* cubic ZrCu2Zn (space group No. 225), r2SCAN structure: HSE06 + Boltzmann transport with a constant mean free path (remark: the same calculation in r2SCAN missed its lab check) normal Hall coefficient at 295 K (low field, negative for n-type conduction) 3.81 ×10⁻¹⁰ m³/C
* Ti2Sn3 (space group Cmce), r2SCAN structure, axes a < c < b: r2SCAN+SOC + Boltzmann transport with a constant mean free path (remark: the same calculation in r2SCAN missed its lab check; the mean Hall coefficient's sign depends on the scattering that is assumed; so anisotropic that a polycrystal's value can lie far from the mean) normal Hall coefficient at 295 K (low field along a, negative for n-type conduction) 10.7 ×10⁻¹⁰ m³/C, ordinary Hall effect (OHE) coefficient in a weak b-axis magnetic field at 295 K (negative for electrons) 4.56 ×10⁻¹⁰ m³/C, low-field ordinary Hall coeff. (295 K, B ∥ c, n-type negative) -4.17 ×10⁻¹⁰ m³/C, direction-averaged ordinary low-field Hall coefficient RH at 295 K (negative for electrons) 3.69 ×10⁻¹⁰ m³/C
* tetragonal Ta3Ru5B2 (space group No. 127), r2SCAN structure: r2SCAN + Boltzmann transport with a constant relaxation time (remark: this method missed its lab check on Hall coefficients for a constant mean free path; so anisotropic that a polycrystal's value can lie far from the mean) normal Hall coefficient at 295 K (low field along a, negative for n-type conduction) -8.53 ×10⁻¹⁰ m³/C, low-field ordinary Hall coeff. (295 K, B ∥ c, n-type negative) 25.8 ×10⁻¹⁰ m³/C, direction-averaged ordinary low-field Hall coefficient RH at 295 K (negative for electrons) 2.92 ×10⁻¹⁰ m³/C
* LaPd (space group Cmcm), r2SCAN structure, axes a < c < b: r2SCAN + Boltzmann transport with a constant mean free path (remark: this method missed its lab check) normal Hall coefficient at 295 K (low field along a, negative for n-type conduction) -2.00 ×10⁻¹⁰ m³/C, ordinary Hall effect (OHE) coefficient in a weak b-axis magnetic field at 295 K (negative for electrons) 0.332 ×10⁻¹⁰ m³/C, low-field ordinary Hall coeff. (295 K, B ∥ c, n-type negative) -0.247 ×10⁻¹⁰ m³/C, direction-averaged ordinary low-field Hall coefficient RH at 295 K (negative for electrons) -0.639 ×10⁻¹⁰ m³/C
* cubic tantalum dihydride (TaH2) (space group No. 225), r2SCAN structure: r2SCAN+SOC + Boltzmann transport with a constant mean free path (remark: the same calculation in r2SCAN missed its lab check) normal Hall coefficient at 295 K (low field, negative for n-type conduction) -1.69 ×10⁻¹⁰ m³/C
* CaPd2Al3 (space group P6/mmm), r2SCAN structure: PBEsol + Boltzmann transport with a constant relaxation time (remark: the same calculation in r2SCAN missed its lab check on Hall coefficients for a constant mean free path; a component's sign depends on the scattering that is assumed) normal Hall coefficient at 295 K (low field along a, negative for n-type conduction) -0.060 ×10⁻¹⁰ m³/C, low-field ordinary Hall coeff. (295 K, B ∥ c, n-type negative) -1.44 ×10⁻¹⁰ m³/C, direction-averaged ordinary low-field Hall coefficient RH at 295 K (negative for electrons) -0.520 ×10⁻¹⁰ m³/C
* orthorhombic Sc3P (space group No. 62), r2SCAN structure, axes c < a < b: HSE06 + Boltzmann transport with a constant relaxation time (remark: the same calculation in r2SCAN missed its lab check on Hall coefficients for a constant mean free path; the mean Hall coefficient's sign depends on the scattering that is assumed) normal Hall coefficient at 295 K (low field along a, negative for n-type conduction) 19.9 ×10⁻¹⁰ m³/C, ordinary Hall effect (OHE) coefficient in a weak b-axis magnetic field at 295 K (negative for electrons) -10.2 ×10⁻¹⁰ m³/C, low-field ordinary Hall coeff. (295 K, B ∥ c, n-type negative) 39.0 ×10⁻¹⁰ m³/C, direction-averaged ordinary low-field Hall coefficient RH at 295 K (negative for electrons) 16.2 ×10⁻¹⁰ m³/C
* cubic LuPb3 (space group No. 221), r2SCAN structure: r2SCAN + Boltzmann transport with a constant relaxation time (remark: this method missed its lab check on Hall coefficients for a constant mean free path) normal Hall coefficient at 295 K (low field, negative for n-type conduction) 1.00 ×10⁻¹⁰ m³/C
* tetragonal Y2CdGe2 (space group No. 127), r2SCAN structure: r2SCAN+SOC + Boltzmann transport with a constant mean free path (remark: the same calculation in r2SCAN missed its lab check; a component's sign depends on the scattering that is assumed) normal Hall coefficient at 295 K (low field along a, negative for n-type conduction) -3.08 ×10⁻¹⁰ m³/C, low-field ordinary Hall coeff. (295 K, B ∥ c, n-type negative) 22.2 ×10⁻¹⁰ m³/C, direction-averaged ordinary low-field Hall coefficient RH at 295 K (negative for electrons) 5.34 ×10⁻¹⁰ m³/C
* cubic CsTe2O6 (space group No. 227), r2SCAN structure: r2SCAN+SOC + Boltzmann transport with a constant mean free path (remark: the same calculation in r2SCAN missed its lab check; its Fermi surface is small, so slight doping could change this greatly; the mean Hall coefficient's sign depends on the scattering that is assumed) normal Hall coefficient at 295 K (low field, negative for n-type conduction) 47.5 ×10⁻¹⁰ m³/C
* trigonal Li13Sn5 (space group No. 164), r2SCAN structure: LAK + Boltzmann transport with a constant relaxation time (remark: the same calculation in r2SCAN missed its lab check on Hall coefficients for a constant mean free path; so anisotropic that a polycrystal's value can lie far from the mean) normal Hall coefficient at 295 K (low field along a, negative for n-type conduction) 3.85 ×10⁻¹⁰ m³/C, low-field ordinary Hall coeff. (295 K, B ∥ c, n-type negative) 2.47 ×10⁻¹⁰ m³/C, direction-averaged ordinary low-field Hall coefficient RH at 295 K (negative for electrons) 3.40 ×10⁻¹⁰ m³/C
* L12 Ni3Sn (space group No. 221): r2SCAN + Boltzmann transport with electron-phonon scattering (remark: this method missed its lab check on Hall coefficients for a constant mean free path) normal Hall coefficient at 295 K (low field, negative for n-type conduction) -20.5 ×10⁻¹⁰ m³/C, phonon-limited μH(295 K) 58 cm²/Vs
* orthorhombic SrIr2B2 (space group No. 70), r2SCAN structure, axes a < b < c: LAK + Boltzmann transport with a constant mean free path (remark: the same calculation in r2SCAN missed its lab check; the mean Hall coefficient's sign depends on the scattering that is assumed; so anisotropic that a polycrystal's value can lie far from the mean) normal Hall coefficient at 295 K (low field along a, negative for n-type conduction) 24.4 ×10⁻¹⁰ m³/C, ordinary Hall effect (OHE) coefficient in a weak b-axis magnetic field at 295 K (negative for electrons) 5.75 ×10⁻¹⁰ m³/C, low-field ordinary Hall coeff. (295 K, B ∥ c, n-type negative) -10.7 ×10⁻¹⁰ m³/C, direction-averaged ordinary low-field Hall coefficient RH at 295 K (negative for electrons) 6.50 ×10⁻¹⁰ m³/C
* Heusler Pd2HfAl, r2SCAN structure: r2SCAN+SOC + Boltzmann transport with a constant mean free path (remark: the same calculation in r2SCAN missed its lab check; the lattice has imaginary phonons at 295 K in one or more functionals) normal Hall coefficient at 295 K (low field, negative for n-type conduction) -0.027 ×10⁻¹⁰ m³/C
* orthorhombic BaPd (space group No. 63), r2SCAN structure, axes a < c < b: PBEsol + Boltzmann transport with a constant relaxation time (remark: the same calculation in r2SCAN missed its lab check on Hall coefficients for a constant mean free path; the mean Hall coefficient's sign depends on the scattering that is assumed; so anisotropic that a polycrystal's value can lie far from the mean) normal Hall coefficient at 295 K (low field along a, negative for n-type conduction) 20.5 ×10⁻¹⁰ m³/C, ordinary Hall effect (OHE) coefficient in a weak b-axis magnetic field at 295 K (negative for electrons) 13.2 ×10⁻¹⁰ m³/C, low-field ordinary Hall coeff. (295 K, B ∥ c, n-type negative) -75.0 ×10⁻¹⁰ m³/C, direction-averaged ordinary low-field Hall coefficient RH at 295 K (negative for electrons) -13.8 ×10⁻¹⁰ m³/C
* beta-MgPd3 (space group No. 221), r2SCAN structure: HSE06 + Boltzmann transport with a constant mean free path (remark: the same calculation in r2SCAN missed its lab check) normal Hall coefficient at 295 K (low field, negative for n-type conduction) -0.365 ×10⁻¹⁰ m³/C
* cubic Lu4PdGa12 (space group No. 229), r2SCAN structure: LAK + Boltzmann transport with a constant mean free path (remark: the same calculation in r2SCAN missed its lab check) normal Hall coefficient at 295 K (low field, negative for n-type conduction) -2.54 ×10⁻¹⁰ m³/C
* tetragonal SrPd2Si2 (space group No. 139), r2SCAN structure: HSE06 + Boltzmann transport with a constant mean free path (remark: the same calculation in r2SCAN missed its lab check; a component's sign depends on the scattering that is assumed) normal Hall coefficient at 295 K (low field along a, negative for n-type conduction) 0.185 ×10⁻¹⁰ m³/C, low-field ordinary Hall coeff. (295 K, B ∥ c, n-type negative) 0.745 ×10⁻¹⁰ m³/C, direction-averaged ordinary low-field Hall coefficient RH at 295 K (negative for electrons) 0.372 ×10⁻¹⁰ m³/C
* tetragonal Pd5CdSe (space group No. 123), r2SCAN structure: r2SCAN + Boltzmann transport with a constant relaxation time (remark: this method missed its lab check on Hall coefficients for a constant mean free path; a component's sign depends on the scattering that is assumed) normal Hall coefficient at 295 K (low field along a, negative for n-type conduction) 5.09 ×10⁻¹⁰ m³/C, low-field ordinary Hall coeff. (295 K, B ∥ c, n-type negative) 0.112 ×10⁻¹⁰ m³/C, direction-averaged ordinary low-field Hall coefficient RH at 295 K (negative for electrons) 3.43 ×10⁻¹⁰ m³/C
* B2 RhGa (space group No. 221), r2SCAN structure: r2SCAN+SOC + Boltzmann transport with a constant mean free path (remark: the same calculation in r2SCAN missed its lab check; the mean Hall coefficient's sign depends on the scattering that is assumed) normal Hall coefficient at 295 K (low field, negative for n-type conduction) -2.21 ×10⁻¹⁰ m³/C
* orthorhombic V3PN (space group No. 63), r2SCAN structure, axes a < c < b: LAK + Boltzmann transport with a constant mean free path (remark: the same calculation in r2SCAN missed its lab check) normal Hall coefficient at 295 K (low field along a, negative for n-type conduction) -0.413 ×10⁻¹⁰ m³/C, ordinary Hall effect (OHE) coefficient in a weak b-axis magnetic field at 295 K (negative for electrons) -2.18 ×10⁻¹⁰ m³/C, low-field ordinary Hall coeff. (295 K, B ∥ c, n-type negative) -3.10 ×10⁻¹⁰ m³/C, direction-averaged ordinary low-field Hall coefficient RH at 295 K (negative for electrons) -1.90 ×10⁻¹⁰ m³/C
* orthorhombic CaPtIn2 (space group No. 63), r2SCAN structure, axes a < c < b: PBEsol + Boltzmann transport with a constant relaxation time (remark: the same calculation in r2SCAN missed its lab check on Hall coefficients for a constant mean free path) normal Hall coefficient at 295 K (low field along a, negative for n-type conduction) -0.923 ×10⁻¹⁰ m³/C, ordinary Hall effect (OHE) coefficient in a weak b-axis magnetic field at 295 K (negative for electrons) 1.80 ×10⁻¹⁰ m³/C, low-field ordinary Hall coeff. (295 K, B ∥ c, n-type negative) -0.149 ×10⁻¹⁰ m³/C, direction-averaged ordinary low-field Hall coefficient RH at 295 K (negative for electrons) 0.243 ×10⁻¹⁰ m³/C
* orthorhombic YReB4 (space group No. 55), r2SCAN structure, axes c < a < b: LAK + Boltzmann transport with a constant mean free path (remark: the same calculation in r2SCAN missed its lab check; the mean Hall coefficient's sign depends on the scattering that is assumed) normal Hall coefficient at 295 K (low field along a, negative for n-type conduction) -0.948 ×10⁻¹⁰ m³/C, ordinary Hall effect (OHE) coefficient in a weak b-axis magnetic field at 295 K (negative for electrons) -1.65 ×10⁻¹⁰ m³/C, low-field ordinary Hall coeff. (295 K, B ∥ c, n-type negative) -4.64 ×10⁻¹⁰ m³/C, direction-averaged ordinary low-field Hall coefficient RH at 295 K (negative for electrons) -2.41 ×10⁻¹⁰ m³/C
* filled beta-Mn-type Mo3Ni2N, r2SCAN structure: r2SCAN + Boltzmann transport with a constant mean free path (remark: this method missed its lab check; may not be converged; the bands' parts of the mean Hall coefficient nearly cancel, so unequal scattering could change even its sign) normal Hall coefficient at 295 K (low field, negative for n-type conduction) 1.16 ×10⁻¹⁰ m³/C